bixbyite In2O3 in No. 206, substitutional vanadium on the indium site, charge 0, spin 1, on the In site with 6 O at a mean 2.19 Å, about C2 symmetry, nucleus: In with 6 O at 2.13 to 2.24 Å, 3.82 Å from the atom with the most spin, mean of 2 alike by r2SCAN on HSE06 geometries → quadrupole coupling eQVzz/h of ¹¹⁵In 136 MHz, net spin on the atom (in its Voronoi cell) 0.002 electrons
HfO2 in Pca21, In on Hf's site, charge +1, spin 1, about C1 symmetry, nucleus: In with 7 O at 2.06 to 2.44 Å, part of the defect, 2.33 Å from the atom with the most spin by DD-PBE0 on HSE06 geometries (remark: a lower, rearranged state exists; the electron may be partly the host's own) → quadrupole coupling eQVzz/h of ¹¹⁵In -182 MHz, net spin on the atom (in its Voronoi cell) -0.002 electrons
InGaZnO4 in No. 10, oxygen divacancy (Va_O–Va_O), Ga and Zn ordered in rows, charge +1, spin 1/2, on the O site with 3 In and 1 Zn at a mean 2.12 Å and the O site with 3 In and 1 Zn at a mean 2.12 Å, about C2h symmetry, nucleus: In with 4 O at 2.17 to 2.26 Å, 3.3 Å from the atom with the most spin, mean of 2 alike by DFT-HSE06 (remark: this charge is never the stable one) → quadrupole coupling eQVzz/h of ¹¹⁵In 236 MHz, field-gradient asymmetry η 0.71, net spin on the atom (in its Voronoi cell) 0.084 electrons, net s spin on the atom (in its PAW sphere) -0.011 electrons, net p spin on the atom (in its PAW sphere) 0.020 electrons, net d spin on the atom (in its PAW sphere) 0.008 electrons
beta-Ga2O3 in No. 12, complex of substitutional indium on the gallium site and substitutional sulfur on the oxygen site (In_Ga–S_O), charge +1, spin 1/2, on the O site with 3 Ga at a mean 1.91 Å and the Ga site with 6 O at a mean 2.00 Å, about C1 symmetry, nucleus: In with 5 O at 2.06 to 2.18 Å and 1 S at 2.53 Å, part of the defect, 2.53 Å from the atom with the most spin by DD-PBE0 on HSE06 geometries (remark: this charge is never the stable one) → quadrupole coupling eQVzz/h of ¹¹⁵In 116 MHz, net spin on the atom (in its Voronoi cell) 0.040 electrons